Computed values

- MgCN2 (space group P63/mmc): r2SCAN meta-GGA calculated Eg (direct) 4.58 eV
- MgCo2O4 (space group Fd-3m): r²SCAN+U calculated Eg (direct) 2.83 eV
- Mn4P2S (space group I-4m2): HSE06 hybrid DFT calculated Eg (direct) 0.97 eV
- Cd4 P3 Rb1 (space group P4/mmm): HSE06 hybrid DFT calculated Eg (direct) 1.06 eV
- As1 Na7 Te2 (space group I4/mmm): HSE06 hybrid DFT calculated Eg (direct) 1.31 eV
- F1 Li4 Mn1 O4 (space group I-4): HSE06 hybrid DFT calculated Eg (direct) 3.74 eV, D_calc 2.67 g/cc
- CsCrCl3 (space group P21/c): r²SCAN+rVV10 calculated Eg (direct) 1.62 eV
- Ga2 S2 Se1 (space group Imm2): HSE06 hybrid DFT calculated Eg (direct) 1.84 eV